Simulation summary

When the gas-phase ion-pair formation e⁻ + Hf(SiMe3)Cl3 → HfCl3⁻ + SiMe3⁺ + e⁻ is calculated with PBE0-D3(BJ)//ωB97X-D3(BJ) (remark: not checked against measurements), the thermodynamic threshold energy at 0 K is 7.69 eV.
When the Al(Si)–Oᵢ complex in beta-Si₃N₄ in P6₃/m (charge +1, spin 1, about C1 symmetry, nucleus: Si with 4 N at 1.72 to 1.74 Å, 3.49 Å from the atom with the most spin) is calculated with r²SCAN on HSE06 geometries, the ∫(ρ↑ − ρ↓) dV over the atom's Voronoi cell is 0.003 electrons.
When a C atom (in C2H5; bonded to 3 H and C, and to W of the surface; one of 2 alike) of reacted AlEt3 (split into C2H5Al (on W) and 2 × C2H5 (on W)) on adsorbate-free W (110) facet (adsorbed at an areal density of 0.88/nm²) is calculated with r²SCAN+rVV10 (remark: other products may be lower), the shortest C-H bond distance is 1.09 Å, the C-H bond length (max) is 1.15 Å, the bonded C–C distance is 1.52 Å, the d(C–W_surf) is 2.54 Å and the Δz above the uppermost heavy atom of the adsorbate-free surface is 2.6 Å.
When the second transition structure in the reaction where the HF₂⁻ anion cleaves the Si–N bond of Si(OH)F₂–NHSiH₃ (a molecular model of silicon nitride) in water (3 further explicit waters, etchant at 1 mol/L, associative path; at this point: H transfer) is calculated with B3LYP-D4/C-PCM, the d(Si–N) for the bond to the leaving group is 1.792 Å and the magnitude of the unstable-mode frequency is 299 cm-1.
When a surface Ni atom (bonded to 5 Si, and to C and Al of the adsorbate; 0.2 Å above the adsorbate-free surface's top heavy atom) beside intact adsorbed AlMe3 on clean NiSi(010) slab (Miller indices referred to the Pnma cell with b shortest) (adsorbed at an areal density of 0.89/nm²) is calculated with r²SCAN on r²SCAN+rVV10 geometries (remark: the thin slab distorts; the surface is metastable, as it has a lower form; at best metastable, as a reacted form is lower), the net Bader charge of the nickel atom in the ground state is -0.24 e and the Q_Bader of Ni (final state, incl. core-hole charge) is 0.10 e.
When an inhibitor layer of chlorotrimethylsilane (bound by SiMe3Cl + H* → SiC3H9* + HCl) on methylated a-SiO₂ (SiOCH model) with 2.8 Si-CH₃ and 1.4 OH per nm² (1.45 nm² supercell) is calculated with optB88-vdW//r²SCAN+rVV10 (remark: r2SCAN+rVV10 missed its lab check on layers' densities and losses; another form might fill its gaps; one patch of a glass that a learned potential made; the slab may have a lower form; this layer may not form), the saturation uptake per unit area, until sites run out or further molecules gain over 0.5 eV less than the first is 0.7 molecules per nm².
When the reaction HCOOH* → HCOO* + H* on Mo(110) precovered with 5.3 Cl per nm² (1.12 nm² cell) is calculated with harmonic transition-state theory on RPBE//rev-vdW-DF2 (remark: the layer rearranges into a higher form than its reference, and a lower one may exist; the barrier may be too high, as the path starts above the reactants' lowest state), the log10 k_fwd (s⁻¹) at 200 °C is 12.5, the log10 k_fwd (s⁻¹) at 300 °C is 12.8, the log10 k_fwd (s⁻¹) at 400 °C is 13.0 and the log₁₀(k_−1/s⁻¹), reverse step, per site with θ = 1 for each reacting adsorbate, T = 300 °C is 0.2.
We ran r²SCAN+rVV10//rev-vdW-DF2 on surface-bound OH on the (211) facet of iridium (surface cell area 1.09 nm²) (remark: at best metastable in rev-vdW-DF2; lies above a mixture of thinner and denser layers in rev-vdW-DF2) and found that its average formation energy per adsorbate at a coverage of 7.3 nm⁻², relative to gas-phase H₂O and H₂ is -0.41 eV and its average formation energy per adsorbate at a coverage of 9.1 nm⁻², relative to gas-phase H₂O and H₂ is -0.37 eV.
When an In atom (bonded to 4 O at 2.02 to 2.12 Å) in low-density amorphous structure of InGaZnO₄ at 4.75 grams per cubic centimetre (defect-free, melt-quenched sample 3) is calculated with DFT-r2SCAN (remark: such values missed their lab check, which had only other elements; a learned potential made the glass; the sign means little, as η is near 1), the ¹¹⁵In NMR quadrupolar coupling parameter C_Q is 266 MHz and the quadrupolar asymmetry is 0.93.
We ran r²SCAN-D4//ωB97X-D3(BJ) on gaseous IrO2H2⁻ (triplet, anion of: dihydridodioxoiridium) (remark: a ground state's spin is unsure) and found that its triplet-to-singlet electronic energy change is 0.17 eV.
We ran rev-vdW-DF2 on adsorbed CH₃N on Al-terminated RuAl(100) and found that its q_ads (Bader) is -1.45 e, its ΔΦ (after minus before adsorption) at one adsorbate per 1.07 nm² is 0.03 eV and its maximum harmonic vibrational wavenumber of the adsorbate is 2915 cm-1.
When H₂O/RuO₂(110), clean surface (associative (non-dissociative) adsorption at 0.85 nm⁻²) is calculated with RPBE (remark: the same calculation in r2SCAN+rVV10 missed its lab check; the slab's magnetism is unchecked), the adsorbate binding energy E_b (more negative = stronger binding) is -0.71 eV.
We ran r²SCAN on r²SCAN+rVV10 geometries on a surface Ta atom (bonded to 5 N, and to O of the adsorbate; 0.5 Å below the adsorbate-free surface's top heavy atom; one of 2 alike) beside intact adsorbed O2 on clean (100) facet of the cubic polymorph of TaN (distorted structure) (adsorbed at an areal density of 0.65/nm²) (remark: the thin slab distorts; the surface is metastable, as it has a lower form; at best metastable, as a reacted form is lower) and found that its net Bader charge of the tantalum atom in the ground state is 2.04 e and its Q_Bader of Ta (final state, incl. core-hole charge) is 1.57 e.
We ran RPBE//rev-vdW-DF2 on the reaction Ru(tmm)(CO)3* → Ru(CO)3* + tmm* on Ru(0001) precovered with 7.5 NH per nm² (1.59 nm² cell, tmm: trimethylenemethane) (remark: the barrier may be too high, as the path starts above the reactants' lowest state; DFT didn't follow the whole path; the clean surface's value is doubtful; it binds differently on the clean surface) and found that its ΔE_TS relative to the clean surface (gas-phase reference for both) is 2.26 eV.
When the reaction Zn(NMe2)* + Cl* → Zn vacancy + ZnCl(NMe2)(g) at a top Zn atom (originally bonded to 4 Cl) on δ-ZnCl₂ cut to expose its (100) plane (1.82 nm² surface cell) is calculated with RPBE//r²SCAN+rVV10 (remark: not checked against measurements), the E_des of the etch product is 1.43 eV.
We ran RPBE-D3//r²SCAN+rVV10 on adsorption structure of GaCl₃ on bare, non-hydroxylated β-Ga₂O₃(010) (associative (non-dissociative) adsorption at 0.73 nm⁻²) (remark: not checked against measurements; counts from the monomer, though the vapour can be largely dimers; the surface is metastable, as it has a lower form; at best metastable, as a reacted form is lower in r2SCAN+rVV10) and found that its adsorbate binding energy E_b (more negative = stronger binding) is -2.03 eV.